DFT results

| Formula | Case | Functional | Remark | Result |
|---|---|---|---|---|
| W(110) (clean surface) | reaction W(CO)6 → W(CO)5* + CO* at a full inhibitor layer of butanethiol (bound by BuSH → C4H9S* + ½ H2; 6.1 per nm²), less one molecule per cell,, A = 1.48 nm², P = 10 Pa | transition-state theory on r2SCAN+rVV10 | not checked against measurements; a structure isn't fully relaxed; an upper limit; from a constrained structure, not a true saddle; the final products' energy is unknown; the reference layer relaxed to a lower form; the top may be a constrained point on the way into the layer; the true top may be higher; with estimated vibrations | log10 of the net rate per site in s⁻¹, ignoring competing reactions (150 °C) -25.1; log10 of the net rate per site in s⁻¹, ignoring competing reactions (250 °C) -20.4; log10 of the net rate per site in s⁻¹, ignoring competing reactions (350 °C) -17.2 |
| Ru(0001) (clean surface) | tricarbonyl(trimethylenemethane)ruthenium adsorbed on a full inhibitor layer of FC6H4NH2 (bound by FC6H4NH2 → C6H5NF* + ½ H2; 2.5 per nm²), less one molecule per cell,, A = 1.57 nm², P = 10 Pa | transition-state theory on rev-vdW-DF2//r2SCAN+rVV10 | not checked against measurements; it binds more strongly between the inhibitors; with estimated vibrations | log10 of the equilibrium fractional coverage by the intact molecule, ignoring reactions (250 °C) -11.8 |
| amorphous HfO2 with 6.7×10¹⁴ OH/cm² | reaction C7H18NO3Si* + H* → C7H19NO3Si at a full inhibitor layer of (3-aminopropyl)triethoxysilane (bound by APTES + H* → SiC7H18NO2* + C2H6O; 1.7 per nm²), 1.19 nm² supercell | transition-state theory on r2SCAN+rVV10 | this method missed its lab check on layers' densities and losses; one patch of a glass that a learned potential made; the reference surface relaxed to a lower form | Arrhenius activation energy of the forward reaction (250 °C) 1.21 eV; log10 of the prefactor of the forward reaction in s⁻¹ (250 °C) 13.2; log10 of the rate constant of the forward reaction in s⁻¹ (250 °C) 1.6; log10 of the reverse rate constant in s⁻¹ (250 °C) 12.5; Arrhenius activation energy of desorption of the gaseous product (250 °C) 2.78 eV; log10 of the prefactor of desorption of the gaseous product in s⁻¹ (250 °C) 22.4 |
| clean (100)-oriented TiN surface | MoCl5 adsorbed on a full inhibitor layer of diethyl disulfide (bound by Et2S2 → 2 C2H5S*; 2.8 per nm²), less one molecule per cell,, A = 1.78 nm², P = 10 Pa | transition-state theory on r2SCAN+rVV10 | not checked against measurements; the adsorbed precursor is ionized, so this holds only at about one per cell; with estimated vibrations | log10 of the equilibrium fractional coverage by the intact molecule, ignoring reactions (400 °C) 0.0 |
| Si(100)-(2×1):H with one H per dimer atom | reaction Si-H* + Ru(tmm)(CO)3 → Si-Ru(CO)3(tmm·H)* (Ru(tmm)(CO)3 = tricarbonyl(trimethylenemethane)ruthenium), 1.18 nm² supercell | rev-vdW-DF2//r2SCAN+rVV10 | not checked against measurements | reaction energy (from the separated reactants to the adsorbed products, with the surface annealed) -1.38 eV |
| Cl-covered α-cristobalite SiO2(101) (Cl coverage 4.9 nm⁻²) | tetrakis(ethylmethylamido)hafnium adsorbed, A = 1.63 nm², P = 10 Pa | transition-state theory on rev-vdW-DF2//r2SCAN+rVV10 | not checked against measurements | log10 of the equilibrium fractional coverage by the intact molecule, ignoring reactions (250 °C) -10.1 |
| amorphous MoO3 with 4.1 OH per nm² (a model of molybdenum's native oxide) | reaction [C2H3O2]* + MoCl5 → Cl* + [C2H3O2]MoCl4* at a full inhibitor layer of acetic acid (bound by AcOH + OH* → C2H3O2* + H2O; 4.1 per nm²), less one molecule per cell,, 1.46 nm² cell, gas at 10 Pa | transition-state theory on optB88-vdW//r2SCAN+rVV10 | not checked against measurements; a structure isn't fully relaxed; an unconfirmed saddle; one patch of a glass that a learned potential made; the product can fall back, so it assumes a further step that takes 1 s; the reference layer relaxed to a lower form; with estimated vibrations | log10 of the net rate per site in s⁻¹, ignoring competing reactions (250 °C) -6.3; log10 of the net rate per site in s⁻¹, ignoring competing reactions (400 °C) -7.9; log10 of the net rate per site in s⁻¹, ignoring competing reactions (550 °C) -8.9 |
| Cu(111) (clean surface) | reaction Hf(OiPr)4 → C12H27HfO4* + H* (by C-H scission; Hf(OiPr)4 = tetraisopropoxohafnium) at a full inhibitor layer of butanethiol (bound by BuSH → C4H9S* + ½ H2; 6.1 per nm²), A = 1.48 nm², P = 10 Pa | transition-state theory on rev-vdW-DF2//r2SCAN+rVV10 | not checked against measurements; a surface atom is drawn up, over an unknown barrier; from a constrained structure, not a true saddle; with estimated vibrations | log10 of the rate constant of the reaction from the adsorbed state in s⁻¹ (250 °C) -20.7; log10 of the reaction probability per collision (250 °C) -35.5 |
| amorphous Si3N4 with 4.3 F and 4.3 NH per nm² | reaction N-H* + RuCp2 → N-Ru(C5H5)* + CpH (RuCp2 = bis(cyclopentadienyl)ruthenium), 1.16 nm² cell | r2SCAN+rVV10 | one patch of a glass that a learned potential made; the slab has a lower form | Bader charge of the reacting N atom at the transition state -2.04 e; Bader charge of the reacting H atom at the transition state 0.34 e; Bader charge of the reacting Ru atom at the transition state 0.78 e |
| amorphous Al2O3 with 7.2×10¹⁴ OH/cm² | reaction O-H* + InCp → O-In* + CpH (InCp = (cyclopentadienyl)indium) at a full inhibitor layer of (dimethylamino)trimethylsilane (bound by SiMe3(NMe2) + H* → SiC3H9* + C2H7N; 2.7 per nm²), less one molecule per cell,, A = 1.11 nm², P = 10 Pa | transition-state theory on r2SCAN+rVV10 | not checked against measurements; one patch of a glass that a learned potential made; the slab has a lower form; with estimated vibrations | Arrhenius activation energy of the reaction from the adsorbed state (250 °C) 0.72 eV; log10 of the prefactor of the reaction from the adsorbed state in s⁻¹ (250 °C) 12.4; log10 of the rate constant of the reaction from the adsorbed state in s⁻¹ (250 °C) 5.5; log10 of the reverse rate constant in s⁻¹ (250 °C) 2.7; Arrhenius activation energy of desorption of the gaseous product (250 °C) 0.49 eV; log10 of the prefactor of desorption of the gaseous product in s⁻¹ (250 °C) 16.3 |
| Mo(110) (clean surface) | reaction C2F3O* + H2 → C2HF3O + H* at a full inhibitor layer of CF3COOH (bound by CF3COOH → C2OF3* + O* + ½ H2; 3.9 per nm²), A = 1.54 nm², P = 10 Pa | transition-state theory on rev-vdW-DF2//r2SCAN+rVV10 | r2SCAN+rVV10 missed its lab check on layers' densities and losses; a lower path may exist; the loss may only thin the layer | log10 of the net rate per site in s⁻¹, ignoring competing reactions (150 °C) -6.5; log10 of the net rate per site in s⁻¹, ignoring competing reactions (250 °C) -3.7; log10 of the net rate per site in s⁻¹, ignoring competing reactions (350 °C) -1.8; log10 of the net rate per site in s⁻¹, ignoring competing reactions (450 °C) -0.5 |
| Cu2O(100), 5.6 bridging OH per nm², as native-oxide model for Cu, with O-MoO2Br* from MoO2Br2 + O-H* → O-MoO2Br* + HBr | H2 adsorbed, 1.43 nm² supercell | r2SCAN+rVV10 | - | shortest distance from the molecule's H to the surface's Cu 3.04 Å; net Bader charge of the adsorbed molecule -0.01 e |